formula & space group & system & method & remark & result \\
\hline
LaPdZn & Pnma & -2% uniaxial strain along [001] & r²SCAN & - & density of states within about 0.4 eV of the Fermi level 0.646 states/eV per atom; energy relative to the unstrained cell 1.146 meV/atom; uniaxial stress, positive in tension -0.507 GPa \\
AuInZr & P-42m & - & SCAN & - & density of states within about 0.4 eV of the Fermi level 0.477 states/eV per atom \\
GeIn4STe6 & P-3m1 & - & rev-vdW-DF2 & - & density of states within about 0.4 eV of the Fermi level 0.399 states/eV per atom \\
CoFeMn14 & P4/mmm & - & vdW-DF2 & - & density of states within about 0.4 eV of the Fermi level 1.474 states/eV per atom; spin polarisation near the Fermi level -1.03 %; largest spin moment on one atom 0.566 μB \\
Al5Ru6W & Cmmm & - & PBEsol & - & density of states within about 0.4 eV of the Fermi level 0.533 states/eV per atom; shear modulus (Hill average) 123.3 GPa; Young's modulus (Hill average) 315.9 GPa; Poisson's ratio (Hill average) 0.281; longitudinal speed of sound in a polycrystal 6.514 km/s; transverse speed of sound in a polycrystal 3.597 km/s \\
Al3CoNiRu & P3m1 & - & r²SCAN & - & density of states within about 0.4 eV of the Fermi level 0.412 states/eV per atom \\
In2Pu & Cmmm & +1.5% biaxial strain in the (100) plane & r²SCAN & not the ground state; doubtful: it relaxed to a cell whose proportions differ from the given one's by over 8% & density of states within about 0.4 eV of the Fermi level 1.337 states/eV per atom; largest spin moment on one atom 5.340 μB; energy relative to the unstrained cell 0.276 meV/atom; mean in-plane stress, positive in tension 1.336 GPa \\
Sn2W & Fddd & - & SG4 & - & density of states within about 0.4 eV of the Fermi level 0.450 states/eV per atom \\